{"formula": "Cd5ZnSSe5", "sg": "P3m1", "xc": "DFT-PBEsol", "formation energy [eV per atom]": -0.57}